DFT results

When AgAl2CuTe4 (I-4, #82) is calculated with r2SCAN+rVV10, the volume is 29 Å³/atom. We ran r2SCAN on CdRhSn (P4/nmm, #129) and found that its net magnetic moment is 0.0 μB/atom. When B2Fe5Ge (I4/mcm, #140) (elements: metals) is calculated with r2SCAN, the energy of the cheapest swap of two unlike atoms is 1.85 eV. When Cu2Ru3TaTi3 (I4mm, #107) is calculated with r2SCAN, the formation energy is -0.5 eV/atom.